Task: estimate the PBEsol on HSE06 geometries result for a substitutional Ca impurity at the Sn site (Ca_Sn) in rutile SnO₂ in #136 (charge 0, spin 1, about C2v symmetry, nucleus: Sn with 6 O at 1.99 to 2.08 Å, 4.78 Å from the atom with the most spin, mean of 2 alike) (remark: the isotropic part lacks core polarization).
Answer: isotropic component of the tin-119 hyperfine tensor 18.2 MHz and ¹¹⁹Sn dipolar hyperfine coupling T (A∥ = a_iso + 2T) 0.17 MHz